Simulation summary

When GaCs6Sb3 (001) [P2_1/m, No. 11] (Cs-terminated, with Cs and Sb beneath, from the bulk band edges) is calculated with r2SCAN+rVV10, the conduction band minimum below the vacuum level is 0.87 eV.
When rhombohedral Sn2K2O3 (0001) (terminated by a half layer of K, with Sn beneath, from the bulk band edges) is calculated with HSE06, the conduction band minimum below the vacuum level is 1.02 eV.
We ran HSE06 on RbSmC2O6 (110) [C2/c, No. 15] (O-terminated, with Rb beneath, from the bulk band edges) (remark: 4f levels left out) and found that its conduction band minimum below the vacuum level is 1.54 eV.
When AlZn2AgTe4 (110) [I-42m, No. 121] (Te-terminated, with 2 Zn beneath, from the bulk band edges) is calculated with HSE06, the conduction band minimum below the vacuum level is 3.64 eV.